DFT results

Cu(iPr-amd) adsorbed on Al-terminated θ-CuAl2(001) precovered with 16.4 H per nm², 1.83 nm² cell, iPr-amd: N,N'-diisopropylacetamidinate / rev-vdW-DF2 (remark: the surface itself rearranges; the layer rearranges into a higher form than its reference, and a lower one may exist; may include a further rebuilding of the surface) / minimum bond length from adsorbed-species copper to surface aluminum: 2.53 angstrom / shortest Cu-Cu bond length at the adsorbate/surface interface: 2.55 angstrom / minimum bond length from adsorbed-species nitrogen to surface aluminum: 1.86 angstrom / longest C-C bond length in the adsorbate: 1.53 angstrom / Cu–N bond distance in the adsorbate: 1.99 angstrom / d_max(C-N) within the adsorbate: 1.50 angstrom